Simulation summary

| crystal | space group | system | functional | remark | base-10 logarithm of the number of vacancies per host atom needed to bind half of the boron atoms at 100 °C | base-10 logarithm of the number of vacancies per host atom needed to bind half of the boron atoms at 400 °C | base-10 logarithm of the number of vacancies per host atom needed to bind half of the boron atoms at 800 °C |
|---|---|---|---|---|---|---|---|
| CoSi2 | Fm-3m | V_Co–B complex | RPBE on rescaled r2SCAN geometries | not checked against measurements; the lowest interstitial has a host atom off its site, which may take a high barrier to reach; in the undisturbed crystal it would dissolve less, bind to vacancies much more strongly and perhaps move faster | -18.5 | -10.1 | -6.2 |